Task: estimate the GGA-PBEsol result for Al<sub>4</sub>InBP<sub>6</sub> (P3m1).
Answer: E<sub>f</sub> -0.32 eV atom⁻¹

Q: What does vdW-DF2 give for YSn3Sb4 (Pm-3m)?
A: The E<sub>f</sub> is -0.17 eV atom⁻¹.

Task: estimate the SevenNet-l3i5 (machine-learned potential) result for Zr<sub>2</sub>N<sub>2</sub>O (I4/mmm).
Answer: E<sub>f</sub> -2.06 eV atom⁻¹

Task: estimate the HSE result for Zn<sub>4</sub>PdCu<sub>2</sub> (I4/mmm).
Answer: E<sub>f</sub> -0.22 eV atom⁻¹